When a neutral In-on-P antisite defect (site 5 of 5) in ordered In0.4Al0.6P (Cm) (30-atom simulation cell, with respect to the elemental phases) is calculated with PBEsol+D3 (remark: doubtful: it includes the strain energy of another functional's geometry), the formation energy is 3.9 eV. When the neutral Sn vacancy (site 6 of 6) in Sn6Ge5Si (P3m1) (36-atom simulation cell, with respect to the elemental phases) is calculated with hybrid DFT (HSE06) (remark: doubtful: it includes the strain energy of another functional's geometry), the formation energy is 1.1 eV. We ran DFT (LDA) on a neutral Te-on-S antisite defect (site 2 of 3) in ordered PbCdS1.5Te0.5 (Pm) (32-atom simulation cell, with respect to the elemental phases) (remark: doubtful: it includes the strain energy of another functional's geometry) and found that its formation energy is 0.5 eV. When a neutral Ni-on-Sb antisite in Ba3NiSb2O9 (P-3m1) (30-atom cell, from the pure elements) is calculated with DFT-PBEsol, the formation energy is 4.0 eV. When the neutral Co vacancy in Rh9Co2Zn (P4/mmm) (48-atom simulation cell, with respect to the elemental phases) is calculated with DFT-PBEsol, the formation energy is 2.0 eV. When a neutral O interstitial in ordered Ba0.75Ca0.25Te (Cmmm) (32-atom simulation cell, with respect to the elemental phases) is calculated with SevenNet-l3i5 (machine-learned potential), the formation energy is -1.5 eV. When a neutral Sb-on-Ga antisite defect (site 3 of 7) in ordered Ga0.875Al0.125As0.875Sb0.125 (R3m) (48-atom simulation cell, with respect to the elemental phases) is calculated with DFT (LDA) (remark: doubtful: it includes the strain energy of another functional's geometry), the formation energy is 2.2 eV. We ran DFT (r2SCAN) on the neutral Al vacancy in Pd3Al (P4/mbm) (Pd-rich case, periodic cell with 32 atoms) and found that its formation energy is 1.1 eV. When the neutral Cu vacancy in CoNi2CuAl4 (R-3m) (32-atom simulation cell, with respect to the elemental phases) is calculated with hybrid DFT (HSE06) (remark: doubtful: it includes the strain energy of another functional's geometry), the formation energy is 0.0 eV. When the neutral Sr vacancy (next to 6 Cu, 1 Ga and 6 Sr) in Sr4Cu3Ga (Pmm2) (32-atom simulation cell, with respect to the elemental phases) is calculated with SevenNet-l3i5 (machine-learned potential), the formation energy is 1.3 eV. When the neutral Al vacancy (5-fold site) in La2AuZn4Al3 (P-4m2) (30-atom simulation cell, with respect to the elemental phases) is calculated with hybrid DFT (HSE06) (remark: doubtful: it includes the strain energy of another functional's geometry), the formation energy is 1.5 eV. We ran hybrid DFT (HSE06) on a neutral Co-on-Mg antisite defect in MgCoNi2C (P4/mmm) (30-atom simulation cell, with respect to the elemental phases) (remark: doubtful: it includes the strain energy of another functional's geometry) and found that its formation energy is -2.9 eV. We ran MACE-MPA-0+D3(BJ) (machine-learned potential) on a neutral Br-on-I antisite defect in PbCdBr2I2 (C2/m) (36-atom simulation cell, with respect to the elemental phases) and found that its formation energy is -0.3 eV. We ran PET-MAD-S 1.6 (machine-learned potential) on the neutral Ge vacancy (site 11 of 15) in ordered Ge0.9375Si0.0625 (P1) (Ge-rich case, periodic cell with 32 atoms) and found that its formation energy is 2.5 eV. We ran PET-OMat-S+D3(BJ) (machine-learned potential) on the neutral Te vacancy (site 4 of 5) in Cd3Zn3SeTe5 (P3m1) (36-atom simulation cell, with respect to the elemental phases) and found that its formation energy is 2.0 eV. We ran PET-OMat-S (machine-learned potential) on a neutral Se vacancy in Zn7S5Se2 (Imm2) (28-atom cell, from the pure elements) and found that its formation energy is 3.5 eV. We ran DFT (r2SCAN) on a neutral Pt-on-Cu antisite in Nb5Pt4Cu (P4/mmm) (40-atom cell, from the pure elements) and found that its formation energy is -1.7 eV. When the neutral Pd vacancy (site 1 of 3) in Pd5Al6 (C2/m) (Al-rich case, periodic cell with 33 atoms) is calculated with vdW-DF-C09 (remark: doubtful: it includes the strain energy of another functional's geometry), the formation energy is 0.6 eV. When the neutral Zr vacancy in a sheet of zirconium tritelluride (Te-rich case, periodic cell with 32 atoms) is calculated with PET-MAD-S 1.6 (machine-learned potential), the formation energy is 1.1 eV. We ran hybrid DFT (HSE06) on a neutral Ca-on-Sr antisite defect in SrCaCuGe2Si (Fmmm) (24-atom simulation cell, with respect to the elemental phases) (remark: doubtful: it includes the strain energy of another functional's geometry) and found that its formation energy is 0.1 eV. When a neutral N interstitial in Ca3Pd2 (P4/mbm) (Pd-rich case, periodic cell with 30 atoms) is calculated with PET-OMat-S (machine-learned potential), the formation energy is -1.3 eV. When the neutral Nb vacancy (site 1 of 2) in ordered NbW0.5Mo0.5Se4 (P1) (24-atom simulation cell, with respect to the elemental phases) is calculated with r2SCAN-L (remark: doubtful: it includes the strain energy of another functional's geometry), the formation energy is 4.8 eV. We ran hybrid DFT (HSE06) on the neutral Sc vacancy (site 3 of 3) in Sc3PTe (P-1) (30-atom simulation cell, with respect to the elemental phases) (remark: doubtful: it includes the strain energy of another functional's geometry) and found that its formation energy is 1.3 eV. When a neutral vanadium-on-Ru antisite defect in TiV2Ru (F-43m) (32-atom simulation cell, with respect to the elemental phases) is calculated with rev-vdW-DF2 (remark: doubtful: it includes the strain energy of another functional's geometry), the formation energy is 1.1 eV. When a neutral C interstitial in C15 ScAl2 (Fd-3m) (Sc-rich case, periodic cell with 24 atoms) is calculated with DFT (LDA) (remark: doubtful: it includes the strain energy of another functional's geometry), the formation energy is 1.4 eV. We ran DFT (r2SCAN) on the neutral C vacancy in Ti3ZnCN (P-3m1) (48-atom simulation cell, with respect to the elemental phases) and found that its formation energy is 2.7 eV. When the neutral Ag vacancy (site 3 of 3) in PtAg5 (P4/mmm) (Pt-rich case, periodic cell with 24 atoms) is calculated with DFT (LDA) (remark: doubtful: it includes the strain energy of another functional's geometry), the formation energy is 1.8 eV. We ran DFT (r2SCAN) on a neutral native Co interstitial in CoIrSi4 (P4/mmm) (24-atom simulation cell, with respect to the elemental phases) and found that its formation energy is 0.1 eV. When the neutral Te vacancy (site 5 of 6) in Cd7STe6 (R3m) (42-atom simulation cell, with respect to the elemental phases) is calculated with DFT-PBEsol, the formation energy is 2.5 eV. When a neutral native Ti interstitial in indium titanate (Cmcm) (32-atom simulation cell, with respect to the elemental phases) is calculated with DFT (r2SCAN), the formation energy is -0.3 eV. When the neutral Ge vacancy (4-fold site) in La2HfRh4Ge3 (P-4m2) (30-atom simulation cell, with respect to the elemental phases) is calculated with DFT-PBEsol, the formation energy is 3.1 eV. When the neutral La vacancy (15-fold site) in La3GaO (C2/m) (30-atom simulation cell, with respect to the elemental phases) is calculated with BEEF-vdW (remark: doubtful: it includes the strain energy of another functional's geometry), the formation energy is 2.2 eV.